| compound | symmetry | system | theory | lowest unoccupied d level relative to the conduction band minimum from G₀W₀ on top of r²SCAN+U including spin-orbit coupling [eV] |
|---|---|---|---|---|
| Mg3NiO4 | R-3m | start: r²SCAN+U | spin-polarised G0W0 from r2SCAN+U (with r2SCAN+U's spin-orbit coupling added) | 0.00 |